Computed values

## zinc blende Ge0.5Si0.5, Se substituting for Ge, ordered structure, +2 charge state
DFT-r2SCAN results
displacement of Se from the lattice site: 0.00 Å